| compound | space group | case | theory | calculated direct gap Eg,dir [eV] |
|---|---|---|---|---|
| magnesium phosphide MgP4 | #14 | at p = 10 GPa | HSE06 hybrid DFT | 0.902 |
| potassium barium antimonide KBaSb | #194 | - | PBE0-1/3 | 1.952 |